Computed values

harmonic transition-state theory on RPBE//rev-vdW-DF2 run on the reaction CHCN* → CH* + CN* on Ni(111) finished: log10(kf/s⁻¹) at 200 °C = 5.4, log10(kf/s⁻¹) at 300 °C = 6.7, log10(kf/s⁻¹) at 400 °C = 7.7, 300 °C reverse rate constant per site at unit coverages, log10(k/s⁻¹) = 4.7
RPBE ΔSCF on r²SCAN+rVV10 geometries run on clean Mo(110) surface, F atom (in F4W; bonded to W) of the adsorbed product of the step WF5* → WF4* + F* (earlier: WF6 dissociates at its bond to F), coverage 0.89 × 10¹⁴ cm⁻² (remark: its lab check passed, but had no case like this; the product may have lower forms) finished: F 1s binding energy (referenced to the Fermi level, calibrated to one measured line) = 684.71 eV
r2SCAN meta-GGA run on non-crystalline In-Zn oxide of metal composition In:Zn = 5:1, O atom (bonded to 3 In; 3.01 Å from the defect) at interstitial H (charge -1; as a hydroxyl; nearest metals In at 2.6 Å, In at 2.7 Å, In at 2.8 Å, In at 2.9 Å and In at 2.9 Å) (remark: not checked against measurements; a learned potential made the glass; it may ionize in a larger cell; metals trap two of the electrons, and in HSE06 such forms are almost never as stable as charge +1; includes a lasting rearrangement of the glass; without the cell's charged background, about 0.2 eV higher per unit of positive charge; with the core hole its sign may differ) finished: O 1s binding energy shift in the initial-state approximation, relative to the O mean in the pristine film = -0.43 eV, initial-state O 1s core-level binding energy shift relative to the same atom in the defect-free structure = 0.08 eV
harmonic transition-state theory on RPBE//rev-vdW-DF2 run on reaction Rh(Cp)* → Rh* + (Cp)* on Si-terminated MnP-type RhSi(011) (axes b < a < c) (remark: DFT didn't follow the whole path) finished: log10(kf/s⁻¹) at 200 °C = -9.4, log10(kf/s⁻¹) at 300 °C = -5.6, log10(kf/s⁻¹) at 400 °C = -3.0, 300 °C reverse rate constant per site at unit coverages, log10(k/s⁻¹) = 8.4